Simulation summary

Task: estimate the r²SCAN+rVV10 result for trigonal AuSb4Te7 (No. 164).
Answer: Au-5d N(EF) per eV per Au atom 0.28, Sb-5s N(EF) per eV per Sb atom 0.097, Sb-5p N(EF) per eV per Sb atom 0.074, Te-5s N(EF) per eV per Te atom 0.008 and Te-5p N(EF) per eV per Te atom 0.33

Task: estimate the DFT (r2SCAN) result for LaMgCu (P-62m).
Answer: La-5d N(EF) per eV per La atom 1.50, La-4f N(EF) per eV per La atom 0.18 and Cu-3d N(EF) per eV per Cu atom 0.075

Task: estimate the DFT (r2SCAN) result for LaTiTaGe2 (I-4m2).
Answer: La-5d N(EF) per eV per La atom 0.43, La-4f N(EF) per eV per La atom 0.075, Ti-3d N(EF) per eV per Ti atom 1.17, Ta-5d N(EF) per eV per Ta atom 1.09, Ge-4s N(EF) per eV per Ge atom 0.007 and Ge-4p N(EF) per eV per Ge atom 0.13

Task: estimate the DFT (r2SCAN) result for orthorhombic Cu6InZn (No. 25).
Answer: Cu-3d N(EF) per eV per Cu atom 0.086, Zn-3d N(EF) per eV per Zn atom 0.007, In-5s N(EF) per eV per In atom 0.092 and In-5p N(EF) per eV per In atom 0.43

Task: estimate the DFT (r2SCAN) result for La3ZnSn2 (Pnma).
Answer: La-5d N(EF) per eV per La atom 0.56, La-4f N(EF) per eV per La atom 0.047, Zn-3d N(EF) per eV per Zn atom 0.006, Sn-5s N(EF) per eV per Sn atom 0.007 and Sn-5p N(EF) per eV per Sn atom 0.11

Task: estimate the DFT (r2SCAN) result for tetragonal Al3Fe4Ge (No. 123).
Answer: Fe-3d N(EF) per eV per Fe atom 1.03, Al-3p N(EF) per eV per Al atom 0.13, Ge-4s N(EF) per eV per Ge atom 0.005 and Ge-4p N(EF) per eV per Ge atom 0.12

Task: estimate the DFT (r2SCAN) result for orthorhombic Mn5Si (No. 65).
Answer: Mn-3d N(EF) per eV per Mn atom 0.47 and Si-3p N(EF) per eV per Si atom 0.24

Q: What does DFT (r2SCAN) give for rhombohedral F12Hg6Na (No. 148)?
A: The Hg-5d N(EF) per eV per Hg atom is 0.001 and the F-2p N(EF) per eV per F atom is 0.027.

Q: What does DFT (r2SCAN) give for rhombohedral Co3Y (No. 166)?
A: The Y-4d N(EF) per eV per Y atom is 0.42 and the Co-3d N(EF) per eV per Co atom is 0.89.

Task: estimate the DFT (r2SCAN) result for orthorhombic Ga5NiSc6 (No. 65).
Answer: Sc-3d N(EF) per eV per Sc atom 0.64, Ni-3d N(EF) per eV per Ni atom 0.68, Ga-4s N(EF) per eV per Ga atom 0.027 and Ga-4p N(EF) per eV per Ga atom 0.16

Task: estimate the DFT (r2SCAN) result for tetragonal Ca2In9Sn (No. 123).
Answer: Ca-3d N(EF) per eV per Ca atom 0.36, In-5s N(EF) per eV per In atom 0.099, In-5p N(EF) per eV per In atom 0.30, Sn-5s N(EF) per eV per Sn atom 0.084 and Sn-5p N(EF) per eV per Sn atom 0.32

Q: What does DFT (r2SCAN) give for orthorhombic Ca3P5Rh6 (No. 59)?
A: The Ca-3d N(EF) per eV per Ca atom is 0.29, the Rh-4d N(EF) per eV per Rh atom is 0.60 and the P-3p N(EF) per eV per P atom is 0.38.